Calculated properties

Within r2SCAN meta-GGA, a neutral Ga-on-In antisite defect in InGa₂As₃ (space group Pmm2, No. 25) (24 atoms per supercell) is found to have a computed maximum gap around the Fermi energy of 0.413 eV and a computed HOMO-LUMO gap of 0.413 eV.
Within BLYP, an Al dopant on a B site (site 2 of 2) in HgB₄O₇ (space group Pmn2₁, No. 31) (substitution level 1/16) is found to have a computed maximum gap around the Fermi energy of 3.866 eV and a computed HOMO-LUMO gap of 2.001 eV.
A neutral vacancy on the Pb sublattice in CaPb₄S₅ (space group I4/m, No. 87) (30 atoms per supercell) was studied in HSE06 hybrid DFT, where its computed maximum gap around the Fermi energy equals 1.735 eV and its computed HOMO-LUMO gap equals 0.000 eV.
Within HSE06 hybrid DFT, a Fe dopant on a Mn site in quadruple perovskite CaCu₃Mn₄O₁₂ (space group Im-3, No. 204) (12.5% Fe substitution) (remark: doubtful: the moment doesn't fit the electron count, so bands are partly filled on this k-mesh) is found to have a computed maximum gap around the Fermi energy of 0.925 eV, a computed HOMO-LUMO gap of 0.000 eV, a M_tot per cell of 19.75 μ_B and a largest atomic spin magnetic moment of 3.890 μ_B.
Within r²SCAN+D3(BJ)-ATM, a Se dopant on an O site in lithium niobate-type ZnGeO₃ (substitution level 1/24) is found to have a computed maximum gap around the Fermi energy of 1.419 eV and a computed HOMO-LUMO gap of 1.419 eV.
Within HSE12, a neutral Sb vacancy in Al5As4Sb (space group Cm) (50-atom cell) is found to have a computed maximum gap around the Fermi energy of 0.840 eV, a computed HOMO-LUMO gap of 0.840 eV, a M_tot per cell of 1 μ_B and a largest atomic spin magnetic moment of 0.071 μ_B.
Ga₄PAsSb₂ (space group I-4, No. 82) was studied in r2SCAN meta-GGA, where its computed maximum gap around the Fermi energy equals 0.903 eV and its computed HOMO-LUMO gap equals 0.903 eV.
Within HSE06 hybrid DFT, a neutral Sb vacancy (10-fold site) in RbK3Au2Sb2 (space group Pm) (32-atom cell) (remark: doubtful: the moment doesn't fit the electron count, so bands are partly filled on this k-mesh) is found to have a computed maximum gap around the Fermi energy of 0.968 eV, a computed HOMO-LUMO gap of 0.000 eV, a M_tot per cell of 0.753 μ_B and a largest atomic spin magnetic moment of 0.026 μ_B.